Calculated properties

## K2O(110)/CuInSe2(101) junction
r2SCAN+rVV10 results
work of interfacial separation: 0.978 J/m^2
shortest interatomic distance across the interface: 2.04 Å
dipole-induced potential shift at the interface: -2.65 eV

## Ca3Ti2O7(110)/Rb2Se(111) junction
r2SCAN+rVV10 results
work of interfacial separation: 0.476 J/m^2
shortest interatomic distance across the interface: 2.73 Å
dipole-induced potential shift at the interface: 0.468 eV